| Compound | System | Theory | Remark | Result |
|---|---|---|---|---|
| plasma-free ALD of Rh metal on Rh(111) with [RhCl(CO)2]2 and CH3CH2OH | doses: 10 Pa for 2 s then 100 Pa for 10 s, with 5 s purges | a mean-field microkinetic model on r2SCAN+rVV10//rev-vdW-DF2 (worse than guessing on published processes) | this model missed its lab check; the model has no sink for the precursor's carbon, so any that stays limits growth; the slab's lower magnetic state isn't used; unlimited, CVD-like growth from an endless supply of gas | net Rh GPC at 400 °C 17 atoms/nm² |
| gaseous GeH3(CF3)⁻ | doublet, anion of: (trifluoromethyl)germane | ωB97X-D3(BJ) | the ion is at best metastable | maximum Hirshfeld atomic spin population for H 0.20; spin population on CF₃ (Hirshfeld) 0.24 |
| Sn(NMe2)4 adsorbed on fluorinated β-Ga2O3(010), with 2.9 terminal F and 8.7 bridging F per nm² | undissociated, 0.73 molecules/nm² | r2SCAN+rVV10 | the surface is metastable, as it has a lower form | length of the shortest adsorbate-to-surface Sn-F bond 2.26 angstrom; length of the shortest adsorbate-to-surface N-Ga bond 2.03 angstrom; largest Sn-N bond length change upon adsorption 0.151 angstrom; largest C-N bond length change upon adsorption 0.054 angstrom; largest C-H bond length change upon adsorption -0.013 angstrom |
| pristine surface of amorphous Al2O3 | C atom (in CH3; bonded to 3 H, and to Al of the surface) of reacted AlMe3 (split into C2H6Al (on Al and O) and CH3 (on Al)), at a coverage of 0.90/nm² | r2SCAN ΔSCF on r2SCAN+rVV10 geometries | not checked against measurements; one small patch, and a learned potential made the glass; other products may be lower | C 1s core-level shift with respect to C bound to 3 H and Al in gaseous TMA -0.67 eV; C 1s core-level shift in the initial-state approximation, referenced to C bonded to 3 H and Al in gaseous Al(CH3)3 0.38 eV; final-state (screening) part of the C 1s shift (relative to C bonded to 3 H and Al in gaseous AlMe3) -1.05 eV |
| free-standing 2H-MoSe2 monolayer with an adsorbed Al atom | - | r2SCAN+rVV10 | depends on the cell's size; not checked against measurements | binding energy of the free neutral atom to the sheet (positive if bound) 1.44 eV |
| splitting of CHCC(O)CCHCHC* into co-products CCHCHCC(C)O* and CH* on the (111) face of iridium | - | rev-vdW-DF2 | not checked against measurements | energy change of the surface reaction, each species adsorbed on its own -0.26 eV |
| regular O atom near the a-SiO2/a-InGaZnO4 interface | 1.5 Å into the amorphous SiO2 from interface 2, total charge +1, reaction: among the atoms of O-H, a step that breaks Ga-O, Zn-O, Zn-O and O-H and forms Ga-O and O-H | HISS + transition-state theory with a kT/h prefactor | one path at one site in one model; a more direct path may be much lower; an end point may not be fully relaxed; more than one step, with one saddle converged; not checked against measurements | log10 k_−1 (k_−1 in s⁻¹, reverse step, ZPE-corrected) at 125 °C -0.9; log10 k_−1 (k_−1 in s⁻¹, reverse step, ZPE-corrected) at 400 °C 5.0 |
| one O2 molecule on free-standing monolayer 1H-WS2 with two S vacancies, one in each face and as close as they can be | - | HSE06-D3(BJ) on r2SCAN+rVV10 geometries | r2SCAN+rVV10 missed its lab check on the few such cases measured; one such state, which may not be the lowest | energy relative to the free gas (dissociated and chemisorbed) -8.82 eV |
| pristine MgO(100) | F atom (bonded to W, and to Mg of the surface; one of 4 alike) of intact adsorbed WF6, at a coverage of 0.71/nm² | r2SCAN+rVV10 | a bond of the surface opens | fluorine–tungsten bond length 1.93 angstrom; F–Mg(surf) bond length 2.06 angstrom; height relative to the topmost heavy atom of the surface before adsorption 2.1 angstrom |
| amorphous 1:3:6 indium-gallium-zinc oxide | O atom (neighbours Ga at 1.82 Å (which has 4 O), Zn at 1.90 Å (4 O), Ga at 2.06 Å (5 O)), non-defective cell, melt-quench realization 3, spectrum broadened by 1 eV, photon energies calibrated using the experimental ZnO peak | LAK with a full core hole on r2SCAN geometries | such values missed their lab check; a learned potential made the glass | 5th peak energy in O K-XANES (of 5 peaks) 544.0 eV |
| pristine copper (111) substrate | C atom (in CO; bonded to O, and to 3 Cu of the surface) of reacted W(CO)6 (split into C5O5W (on Cu) and CO (on Cu)), at a coverage of 1.14/nm² | r2SCAN+rVV10 | other products may be lower | carbon–oxygen bond length 1.16 angstrom; shortest C–Cu_surf bond distance 2.02 angstrom; maximum bond length r_max(C–Cu_surf) 2.04 angstrom; height relative to the topmost heavy atom of the surface before adsorption 1.4 angstrom |
| coherently strained Ag on Al(111) | - | r2SCAN+rVV10 | - | equibiaxial mismatch strain ε_xx = ε_yy relative to the film's own fcc (111) (tensile > 0) -2.1 % |
| unsupported 8-cation-layer HfO2 (-101) slab cleaved from the monoclinic P21/c phase | unpassivated | one-shot HSE06 on r2SCAN+rVV10 orbitals and geometries | not checked against measurements | surface energy (mean of both faces) 1.47 J/m2; ΔE_tot w.r.t. the bulk P21/c phase 398.5 meV per cation |
| gas-phase negative-ion formation process TaBr + e⁻ → Br + Ta⁻ | - | ωB97M-V//ωB97X-D3(BJ) | not checked against measurements; includes a large, rough spin-orbit shift; a ground state's spin is unsure; an atom's spin-orbit lowering may be too small | E_th (thermochemical, 0 K) 3.71 eV |
| TiCl4(NH3) → TiCl4 + NH3 (gas phase) | - | PBE0-D3(BJ)//ωB97X-D3(BJ) | not checked against measurements | bond dissociation energy (BDE) at 0 K 0.67 eV |
| gaseous ScCl | - | ωB97M(2)//PBE0-D3(BJ) | a ground state's spin is unsure | singlet–triplet splitting, E_T − E_S -2.6 kJ/mol |